Compound & Case & Method & Mean bond length from Ti to the ligand's carboxyl O [Å] & Mean bond length from Ti to oxo [Å] & Mean bond length from Ti to water [Å] & Number of hydrogen bonds donated to the outer waters & Number of hydrogen bonds accepted from the outer waters \\
\hline
aqueous [TiO(C4H6O5)(H2O)4]²⁺ & octahedral, singlet, ligand bound by 1 carboxyl O, protonated at alcohol O and carboxyl O ×2; ligand, in any protonation state: L-malate & B3LYP-D4/C-PCM with 12 explicit outer waters & 2.506 & 1.631 & 2.048 & 9 & 3 \\